compound  case  theory  remark  log10 θ_mol,eq (fractional, non-reactive) at 250 °C
pristine Cu(111)  (2,4-dimethylpentadienyl)(ethylcyclopentadienyl)ruthenium adsorbed on a full inhibitor layer of aniline (bound by aniline → C6H6N* + ½ H2; 5.4 per nm²), less one molecule per cell,, 1.48 nm² periodic slab, gas held at 10 Pa  transition-state theory on r²SCAN+rVV10  not checked against measurements; with estimated vibrations  -10.0
a-HfO2 with a surface OH coverage of 6.7 per nm²  trimethylgallium adsorbed on a full inhibitor layer of (dimethylamino)trimethylsilane (bound by SiMe3(NMe2) + H* → SiC3H9* + C2H7N; 2.5 per nm²), 1.19 nm² periodic slab, gas held at 10 Pa  transition-state theory on optB88-vdW//r²SCAN+rVV10  not checked against measurements; one patch of a glass that a learned potential made; with estimated vibrations  -9.8
pristine Co(0001)  tricarbonyl(1,3-cyclohexadiene)ruthenium adsorbed, 0.84 nm² periodic slab, gas held at 10 Pa  transition-state theory on r²SCAN+rVV10  -  0.0
adsorbate-free (010) face of NiSi (Miller indices referred to the Pnma cell with b shortest)  tetrakis(dimethylamido)hafnium adsorbed on a full inhibitor layer of aniline (bound by aniline → C6H6N* + H*; 2.7 per nm²), less one molecule per cell,, 1.13 nm² periodic slab, gas held at 10 Pa  transition-state theory on optB88-vdW//r²SCAN+rVV10  not checked against measurements; the slab has a lower form; with estimated vibrations  -3.1